PBEsol run on RuAgBi2O6 in R3 (remark: doubtful: the moment doesn't fit the electron count, so bands are partly filled on this k-mesh) finished: computed gap between filled and empty levels = 0.000 eV